First-principles data

Compound & Case & Method & Remark & Result \\
\hline
amorphous In-Ga-Zn-O (In:Ga:Zn = 1:3:6) & O atom (bonded to 4 Zn; 3.48 Å from the defect) at an O vacancy (charge +2; the missing O was bonded to 1 Ga and 3 Zn; nearest metals Zn at 2.0 Å, Zn at 2.5 Å, Zn at 2.8 Å, Zn at 2.8 Å and Ga at 3.0 Å) & HSE06 on r²SCAN geometries & such values missed their lab check; a learned potential made the glass; includes a lasting rearrangement of the glass & nuclear quadrupole coupling constant C_Q of ¹⁷O -1.64 MHz \\
amorphous In-Ga oxide (In:Ga = 1:2) & O atom (bonded to 1 In and 2 Ga; 3.60 Å from the defect) at interstitial H (charge -1; as H on metal; nearest metals Ga at 1.7 Å, In at 1.9 Å, Ga at 3.0 Å, Ga at 3.3 Å and In at 3.3 Å) & LAK on r²SCAN geometries & such values missed their lab check; a learned potential made the glass; usually not the lowest form at this charge & nuclear quadrupole coupling constant C_Q of ¹⁷O 4.25 MHz \\
amorphous In-Ga-Zn-O (In:Ga:Zn = 1:4:1) & O atom (bonded to 2 Ga and 1 Zn; 3.44 Å from the defect) at interstitial H (charge -1; as a hydroxyl; nearest metals Ga at 2.4 Å, Zn at 2.4 Å, Ga at 2.5 Å, Ga at 2.5 Å and In at 2.8 Å) & r²SCAN & such values missed their lab check; a learned potential made the glass; metals trap two of the electrons, and in HSE06 such forms are almost never as stable as charge +1 & nuclear quadrupole coupling constant C_Q of ¹⁷O 5.23 MHz; EFG asymmetry parameter η 0.78 \\
amorphous ternary oxide containing indium and zinc in a mole ratio of 1 to 2 & O atom (bonded to 4 Zn at 1.94 to 2.07 Å), pristine structure from quench run 5 & r²SCAN & such values missed their lab check; a learned potential made the glass & nuclear quadrupole coupling constant C_Q of ¹⁷O -3.18 MHz; EFG asymmetry parameter η 0.85 \\
amorphous ternary oxide containing indium and zinc in a mole ratio of 5 to 1 & O atom (bonded to 4 In at 2.12 to 2.63 Å), pristine structure from quench run 4 & r²SCAN & such values missed their lab check; a learned potential made the glass & nuclear quadrupole coupling constant C_Q of ¹⁷O 3.17 MHz; EFG asymmetry parameter η 0.21 \\
amorphous ternary oxide containing indium and zinc in a mole ratio of 2 to 1 & O atom (bonded to 3 In; 3.04 Å from the defect) at an O vacancy holding one H (charge -1; as H on metal; the missing O was bonded to 3 In and 1 Zn; nearest metals In at 1.8 Å, In at 2.3 Å, Zn at 2.7 Å, In at 3.7 Å and In at 3.8 Å) & r²SCAN & such values missed their lab check; a learned potential made the glass; it may ionize in a larger cell; metals trap two of the electrons, and in HSE06 such forms are almost never as stable as charge +1 & nuclear quadrupole coupling constant C_Q of ¹⁷O 4.38 MHz; EFG asymmetry parameter η 0.47 \\
amorphous In-Ga-Zn-O (In:Ga:Zn = 1:3:2) & O atom (bonded to 3 Ga; 2.77 Å from the defect) at interstitial H (charge -1; as H on metal; nearest metals Ga at 1.8 Å, In at 1.9 Å, Ga at 3.1 Å, Ga at 3.3 Å and Ga at 3.3 Å) & r²SCAN & such values missed their lab check; a learned potential made the glass; usually not the lowest form at this charge; includes a lasting rearrangement of the glass & nuclear quadrupole coupling constant C_Q of ¹⁷O 6.33 MHz; EFG asymmetry parameter η 0.19 \\
amorphous ternary oxide containing gallium and zinc in a mole ratio of 2 to 1 & O atom (of a hydroxyl; neighbours Ga at 1.92 Å (which has 4 O), Zn at 2.05 Å (3 O), Zn at 2.28 Å (5 O); H at 1.008 Å; 1.01 Å from the defect) at interstitial H (charge -1; as a hydroxyl; nearest metals Ga at 2.3 Å, Zn at 2.4 Å, Ga at 2.5 Å, Ga at 2.5 Å and Zn at 2.7 Å) & LAK on r²SCAN geometries & such values missed their lab check; a learned potential made the glass; metals trap two of the electrons; includes a lasting rearrangement of the glass; the sign means little, as η is near 1 & nuclear quadrupole coupling constant C_Q of ¹⁷O -3.83 MHz; EFG asymmetry parameter η 0.91 \\